Q: What does r²SCAN give for ZrNbSe4 (I-4m2) (-0.5% uniaxial strain along [001])?
A: The density of states N(E) averaged over approximately EF ± 0.2 eV is 0.476 states/eV per atom, the orientationally averaged unscreened plasma frequency is 2.554 eV, the intraband plasma frequency ωp (E ∥ ab) is 2.897 eV, the bulk resistivity × MFP, directional mean is 28.45 10⁻¹⁶ Ω m², the ab-plane ρ × λ is 22.50 10⁻¹⁶ Ω m² and the ρλ figure of merit for c-axis transport is 60.38 10⁻¹⁶ Ω m².

Q: What does r²SCAN give for Au2CoSc3 (P4/mmm) (at the lattice parameters of Sc3CoPd2)?
A: The density of states N(E) averaged over approximately EF ± 0.2 eV is 0.676 states/eV per atom.